First-principles data

When trigonal ZrTiTaN$_3$ in #156 is calculated with PBEsol, the cell length a is 3.094 Å and the c-axis lattice parameter is 7.599 Å.
When the (100) rutile GeO$_2$ surface (17.7 Å film) is calculated with PET-MAD-S 1.6+D3(BJ) (machine-learned potential), the E$_{surf}$ is 1.4 J/m².
When trigonal ordered Mg$_{0.5}$Cd$_{0.5}$Te in #156 is calculated with HSE06@PBE, the computed electronic band gap is 1.9 eV.
We ran PBEsol on Zn substituting for Ag (Zn$_{\mathrm{Ag}}$) (site 2 of 2) in monoclinic ordered KAgSi$_{0.5}$Ge$_{0.5}$O$_3$ in #5 (1 in 6) and found that its cell length a is 6.033 Å, its unit cell dimension b is 10.92 Å, its c-axis lattice parameter is 5.306 Å, its mean dopant-site bond length (CN = 2) is 1.860 Å and its change in average atomic volume is -0.854 %.
We ran LDA on Zn4Hg4S4Te3Se in P3m1 (remark: doubtful: it includes the strain energy of another functional's geometry) and found that its ΔE$_{mix}$ vs. P3m1 ZnHgSSe and P3m1 ZnHgSTe is 1.827 meV atom⁻¹.
We ran PBE on a neutral Li monovacancy (V$_{\mathrm{Li}}$) in cubic perovskite LiBaH$_3$ (40-atom cell, from the pure elements) and found that its defect formation enthalpy ΔH$_f$ is 3.2 eV.
When the (11-20) surface of PdNiBi2 in P-3m1 (6.3 Å film) is calculated with PBE, the DOS within ~0.2 eV of E$_F$ is 0.842 states/eV per atom.
We ran revPBE on tetragonal Cs$_2$MnHF$_5$ in #107 (remark: doubtful: it includes the strain energy of another functional's geometry) and found that its enthalpy of formation is -2.2 eV/atom.